Calculated properties

Task: estimate the HSE result for Y4Hf3N8 in P4132, No. 213.
Answer: magnetic moment 0.00 Bohr magnetons per atom

Q: What does GGA-PBEsol give for ScTi2Al3 in Cmmm?
A: The density ρ is 3.66 g/cm³, the E_compound − E_competing phases is 46 meV/atom and the Fermi-level density of states is 1.00 per eV per atom.

Task: estimate the RPBE result for K3Na3Ge4O(11-20) surface in P63mc, No. 186 (remark: relaxed again to a volume 9% larger than its try's).
Answer: carbon adsorption energy calculated with the RPBE functional 3.78 eV

Task: estimate the r²SCAN+U result for Cs2TiCl4 in Pnma, No. 62.
Answer: modulus of rigidity (G) 3 GPa and modulus of elasticity in tension 8 GPa

Q: What does r²SCAN+rVV10 give for a neutral vacant In site in HgZnIn4Se8 in F-43m, No. 216 (under indium-rich conditions)?
A: The energy of formation is 3.93 eV.

Q: What does r²SCAN's bands and phonons, by Fröhlich's formula give for rock-salt MgO?
A: The Fröhlich coupling constant α of the more strongly coupled carrier (r2SCAN phonons) is 3.9.

Q: What does r²SCAN give for Cu6PdO8 in Immm, No. 71?
A: The modulus of rigidity (G) is 28 GPa and the modulus of elasticity in tension is 78 GPa.

Task: estimate the r²SCAN, against HSE06's band edges result for H in an interstitial position in CuAlCl4 in I-4, No. 82 (remark: relaxed again to a volume 11% smaller than its try's).
Answer: donor energy level below the bottom of the conduction band 3.34 eV, acceptor energy level E_A measured from the top of the valence band 2.22 eV, distance of the deepest charge transition level from the closer band edge 2.22 eV and E_f(H_i⁺, E_F = E_VBM) 0.75 eV

Task: estimate the r²SCAN result for NiPtGeSi in Pmn21, No. 31 (slab: large) (remark: −1.16 eV and −1.17 eV on other faces).
Answer: NH3 adsorption energy using the regularized-restored SCAN (r²SCAN) functional -0.81 eV

Task: estimate the G0W0@r²SCAN (with r²SCAN's spin-orbit coupling added) result for Li2MgZnAs2 in I-42d, No. 122.
Answer: calculated G0W0+SOC direct band gap 2.07 eV and calculated E_g,dir − E_g (G0W0+SOC) 0.00 eV

Q: What does r²SCAN+rVV10 give for Cu2HgSnSeS3 in Cm (remark: 33% if the elements aren't told apart)?
A: The area fraction of the dominant facet family in the Wulff shape is 20 %.

Q: What does r²SCANh give for Bi3HfZrTa11O36 in P1, No. 1?
A: The density ρ is 8.79 g/cm³.

Q: What does RPBE give for the (0001) surface of Sc5Hg2B8 in P-3m1 (remark: on (0001), next to Hg)?
A: The RPBE energy barrier for dissociative chemisorption of O2(g) is 0.94 eV, the RPBE energy barrier for O2 dissociation from the molecularly adsorbed state is 1.07 eV, the E_TS for O2 dissociation in RPBE is 0.94 eV and the RPBE dissociative adsorption energy of O2 (adjacent fragments) is 0.26 eV.

Task: estimate the r²SCAN result for the (100) surface of Zn(OH)F in Pnma.
Answer: ionization energy 6.34 eV

Task: estimate the HSE result for SiTe4O4F20 in I-4, No. 82.
Answer: calculated min. direct gap 6.04 eV

Task: estimate the r²SCAN+rVV10 result for Sc4MgSb4Te in Immm, No. 71.
Answer: magnetic moment 0.00 Bohr magnetons per atom

Q: What does r²SCAN give for the (100) surface of Ta6NiRh in Pm-3 (no spin)?
A: The surface energy is 2.90 J/m².

Task: estimate the r²SCAN result for Mn3B(041) surface in Cmcm, No. 63.
Answer: surface energy 2.13 J/m²

Task: estimate the r²SCAN+rVV10 result for In8As6Te3 in P31m, No. 157.
Answer: bulk modulus 43 GPa

Q: What does RPBE give for TaMoO4(001) surface in Pbcn, No. 60?
A: The hydrogen adsorption energy calculated with the RPBE functional is 0.26 eV.

Q: What does r²SCAN+U give for K8FeW3O16 in P2/m, No. 10?
A: The maximum local moment m_max is 1.44 μB, the μ_0M_s is 0.00 T and the energy of the lowest non-ferromagnetic order relative to the ferromagnetic state is -2 meV per magnetic atom.

Q: What does r²SCAN give for a neutral vacant O site in SrCaPb2O6 in R3, No. 146?
A: The vacancy-induced change in total magnetic moment is 0.00 μB.

Q: What does r²SCAN+rVV10 give for Na2ThCl6 in P42/mnm, No. 136?
A: The magnetic moment is 0.00 Bohr magnetons per atom.

Task: estimate the r²SCAN result for KSc2OTe2 in P4/mmm, No. 123.
Answer: mean surface energy of the equilibrium morphology 0.42 J/m², area fraction of the dominant facet family in the Wulff shape 47 %, flatness of the Wulff construction 2.41, elongation of the equilibrium crystal shape 1, sphericity (Wulff construction) 0.82 and 5 nm particle formation energy -1.923 eV per atom